Computed values

compound	space group	case	method	result
monoclinic NiPtSn	P21/m	-	DFT-PBEsol	density of states within about 0.4 eV of the Fermi energy 0.582 states/eV per atom
hexagonal SrPt2Zn3	P6/mmm	Zr_Sr center, substitution level 1/6	DFT-r2SCAN	density of states within about 0.4 eV of the Fermi energy 0.371 states/eV per atom
monoclinic Ti5Nb5Mo2	C2/m	neutral Ti_Nb center (next to 4 Nb and 10 Ti), 36-atom host supercell	DFT-r2SCAN	density of states within about 0.4 eV of the Fermi energy 1.375 states/eV per atom
YPdAs2	C2/m	-	r2SCAN+rVV10	density of states within about 0.4 eV of the Fermi energy 0.606 states/eV per atom
Y2HfP3	P-3m1	-	rev-vdW-DF2	density of states within about 0.4 eV of the Fermi energy 0.246 states/eV per atom
hexagonal Y3PtAl3Si2	P-62m	neutral Y_Al center, 27-atom host supercell	optB88-vdW	density of states within about 0.4 eV of the Fermi energy 0.428 states/eV per atom
tetragonal Ta5VPt2	P-4m2	-	r2SCAN+D3(BJ)-ATM	density of states within about 0.4 eV of the Fermi energy 0.840 states/eV per atom; spin polarisation in the vicinity of the Fermi level 11.74 %; maximum site-projected spin moment 1.220 μB
tetragonal Sc2FeS4	I41/amd	neutral V_Sc center, 28-atom host supercell	DFT-r2SCAN	density of states within about 0.4 eV of the Fermi energy 0.279 states/eV per atom; spin polarisation in the vicinity of the Fermi level -95.51 %; net spin magnetization integrated over the cell 19 μB; maximum site-projected spin moment 3.680 μB
Ta5Nb2MoC8	C2/m	-	mBEEF	density of states within about 0.4 eV of the Fermi energy 0.325 states/eV per atom
orthorhombic Nb2CN	Cmc21	neutral V_Nb center, 32-atom host supercell	DFT-PBEsol	density of states within about 0.4 eV of the Fermi energy 0.480 states/eV per atom
orthorhombic Ba2Ga3Al	Fmmm	neutral V_Ba center (next to 2 Al and 10 Ga), 24-atom host supercell	MS1	density of states within about 0.4 eV of the Fermi energy 0.641 states/eV per atom
tetragonal AgAl	I4mm	neutral V_Ag center (site 2 of 4), 24-atom host supercell	r2SCAN+D3(BJ)	density of states within about 0.4 eV of the Fermi energy 0.345 states/eV per atom
orthorhombic Zr4TaNb3N8	Amm2	-	DFT-HSE06	density of states within about 0.4 eV of the Fermi energy 0.324 states/eV per atom
rock-salt NbC	Fm-3m	-	rev-vdW-DF2	density of states within about 0.4 eV of the Fermi energy 0.355 states/eV per atom
Ta2Nb3Ru5	P2/m	Ti substituting for Ta, 1 in 6	HSE12s	density of states within about 0.4 eV of the Fermi energy 0.441 states/eV per atom
tetragonal YScRhPt	P4mm	-	DFT-r2SCAN	density of states within about 0.4 eV of the Fermi energy 0.521 states/eV per atom
hexagonal MoIr3	P63/mmc	-	vdW-DF-cx	density of states within about 0.4 eV of the Fermi energy 0.643 states/eV per atom
rhombohedral Ti3CrC4	R-3m	-	DFT-r2SCAN	density of states within about 0.4 eV of the Fermi energy 0.314 states/eV per atom; spin polarisation in the vicinity of the Fermi level 50.63 %; maximum site-projected spin moment 1.839 μB
hexagonal SrPt4B	P6/mmm	Ir_Pt center (6-fold site), substitution level 1/24	DFT (LDA)	density of states within about 0.4 eV of the Fermi energy 0.564 states/eV per atom
Sc2HfN2	R-3m	neutral N vacancy, 35-atom cell	DFT-HSE06	density of states within about 0.4 eV of the Fermi energy 0.457 states/eV per atom
cubic CaPtSi	P213	-	HSEsol	density of states within about 0.4 eV of the Fermi energy 0.197 states/eV per atom
orthorhombic SiSn	Fmmm	neutral V_Si center, 32-atom host supercell	DFT-HSE06	density of states within about 0.4 eV of the Fermi energy 0.133 states/eV per atom
monoclinic TaTiCo3Ru3	Pm	-	BEEF-vdW	density of states within about 0.4 eV of the Fermi energy 1.250 states/eV per atom
Y5Ge3	P63/mcm	-	OFR2	density of states within about 0.4 eV of the Fermi energy 0.581 states/eV per atom